When rhombohedral Al$_2$PAs (space group R3m) is calculated with DFT (PBE), the hole eff. mass (directional harmonic avg.) is 0.277 m_e, the Hill shear modulus is 43.33 GPa, the Hill-averaged Young's modulus is 108.9 GPa, the c$_{11}$ is 140.4 GPa and the c$_{12}$ is 46.06 GPa.